## PbSnSSe in Pmm2, +1.5% shear strain between [010] and [100]
PBEsol results
energy relative to the unstrained cell: 0.292 meV/atom
shear stress: 0.247 GPa

## V6GeAl in Pm-3, no. 200
PBEsol results
density: 6.317 g/cm³
mean distance to the nearest neighbour: 2.429 Å
lattice constant a: 4.741 Å
mean distance from the Al site to its 12 nearest neighbours: 2.653 Å